{"compound": "elemental silicon (Si)", "system": "substitutional Se impurity, charge +1, spin 1/2, about Td symmetry, nucleus: Si with 4 Si at 2.36 Å, 5.92 Å from the atom with the most spin, mean of 24 alike", "method": "DD-PBE0 on HSE06 geometries", "net spin within the atom's Voronoi cell [electrons]": 0.001}
{"compound": "3C-carborundum", "system": "vacancy-H pair (V_C–Hᵢ), 3C polytype, charge 0, spin 1/2, about C2v symmetry, nucleus: Si with 4 C at 1.89 Å, 3.01 Å from the atom with the most spin, mean of 2 alike", "method": "r2SCAN on HSE06 geometries", "net spin within the atom's Voronoi cell [electrons]": 0.017}
{"compound": "beta-trisilicon tetranitride", "system": "Mg-vacancy pair (Mg_Si–V_N), charge 0, spin 1/2, on the N site with 3 Si at a mean 1.73 Å, about Cs symmetry, nucleus: Si with 3 N at 1.69 Å, 3.42 Å from the atom with the most spin", "method": "PBEsol on HSE06 geometries", "remark": "this charge is never the stable one", "net spin within the atom's Voronoi cell [electrons]": 0.230}
{"compound": "baddeleyite-type hafnium(IV) oxide", "system": "N-N pair (Nᵢ–Nᵢ), charge -1, spin 1/2, about Ci symmetry, nucleus: Hf with 7 O at 2.04 to 2.28 Å and 1 N at 2.43 Å, 2.43 Å from the atom with the most spin, mean of 2 alike", "method": "PBEsol on HSE06 geometries", "net spin within the atom's Voronoi cell [electrons]": 0.029}